Q: What does r2SCAN ΔSCF give for an O atom (of a hydroxyl; neighbours Zn at 2.02 Å (which has 4 O), Zn at 2.06 Å (4 O), Zn at 2.10 Å (4 O); H at 0.972 Å; 0.97 Å from the defect) at interstitial H (charge -1; as a hydroxyl; nearest metals Zn at 2.4 Å, Zn at 2.5 Å, Zn at 2.6 Å, In at 3.3 Å and Ga at 3.4 Å) in a-InGaZnO4 (low density, 5.53 g/cc) (remark: a learned potential made the glass; it may ionize in a larger cell; metals trap two of the electrons, and in HSE06 such forms are almost never as stable as charge +1; includes a lasting rearrangement of the glass; without the cell's charged background, about 0.2 eV higher per unit of positive charge)?
A: The oxygen 1s core-level binding energy minus its mean value in the film without defects is 2.42 eV.